Simulation summary

formula	space group	case	theory	result
Al3P2As	No. 156	-	HSE06 hybrid DFT	calculated lowest direct band-gap energy E_dir 3.250 eV
InCs6As3	No. 11	Cd atom occupying an In lattice site, 1 in 4	GGA-PBE	net spin magnetization integrated over the cell 1 μ_B; largest atomic spin magnetic moment 0.156 μ_B